Calculated properties

Al6Re [Cmcm], rearranged defect that began as C on Al's site, begun on the 8e Al site
functional: r²SCAN
remark: not checked against measurements; a host atom left its site as it relaxed
E_f − E_f,min for C sites, Al-rich limit bounded by zero native defect formation energy: 2.40 eV
E_f − E_f,min for C sites, Re-rich limit bounded by zero native defect formation energy: 0.99 eV
E_f − E_f,min for C sites at mid-range chemical potentials: 1.21 eV

hexagonal lanthanum oxide, (H_i–Al_La) defect complex, charge +1, atom: O with 5 La at 2.42 to 2.80 Å, 3.6 Å from the defect
functional: r2SCAN ΔSCF
remark: such values missed their lab check
oxygen 1s core-electron binding energy minus its value at the same site in the defect-free lattice: -0.15 eV
O 1s binding energy minus its site-averaged value in the defect-free lattice: -0.41 eV
initial-state contribution to the O 1s core-level shift relative to the same site in the perfect crystal: -0.22 eV
ΔE_B(O 1s) due to final-state effects (vs. the same site in the pristine host): 0.07 eV